DFT results

compound	symmetry	method	remark	ΔH_f [eV per atom]
HgCd2SeTe2	Imm2	PET-MAD-S 1.6+D3(BJ) (machine-learned potential)	-	-0.46
GaLuO3	Cm, no. 8	MACE-MPA-0+D3(BJ) (machine-learned potential)	doubtful: the cells may differ in a second way, such as a distortion that only some of them made, so their differences needn't come from the stated change	-2.95